Calculated properties

a-HfO2 (6.7 OH/nm²), reaction [C7H8N]* + HfCl4 → Cl* + [C7H8N]HfCl3 at a full inhibitor layer of p-toluidine (bound by toluidine + OH* → C7H8N* + H2O; 4.2 per nm²), 1.19 nm² supercell
functional: r2SCAN+rVV10
remark: an unconfirmed saddle; one patch of a glass that a learned potential made
q_B(reacting N, TS) from Bader charge analysis: -1.35 e
q_B(reacting Cl, TS) from Bader charge analysis: -0.69 e